Computed values

r2SCAN gives Hg<sub>2</sub>Cs<sub>2</sub>Br<sub>2</sub>ICl<sub>3</sub> (space group Pm, No. 6) a mean distance from I to its nearest neighbour of 2.754 Å and a mean distance from Cl to its nearest neighbour of 2.483 Å. PBEsol gives PtK<sub>2</sub>I<sub>2</sub>Br<sub>2</sub> (space group Cmmm, No. 65) a mean distance from I to its nearest neighbour of 2.604 Å.